Calculations on Zr2VWCo2Si4 [C222] with DFT-PBEsol yield a density of states N(E) averaged over approximately EF ± 0.4 eV of 0.890 states/eV per atom, a spin polarization around the Fermi energy of -6.84 %, a Hill shear modulus of 54.42 GPa, a Young's modulus (Voigt–Reuss–Hill average) of 148.5 GPa, an ω_max(Γ) of the simulation cell of 513.4 1/cm and a highest spin moment of any atom of 0.846 μB.
With DFT-HSE06, we obtain for NbTiZr4N6 [#156] a density of states N(E) averaged over approximately EF ± 0.4 eV of 0.317 states/eV per atom.
With DFT-HSE06, we obtain for TiCrC [P4/nmm] a density of states N(E) averaged over approximately EF ± 0.4 eV of 0.216 states/eV per atom and an ω_max(Γ) of the simulation cell of 697.9 1/cm.
With DFT-PBEsol, we obtain for YMgTeSe [#8] a density of states N(E) averaged over approximately EF ± 0.4 eV of 0.467 states/eV per atom and an ω_max(Γ) of the simulation cell of 221.5 1/cm.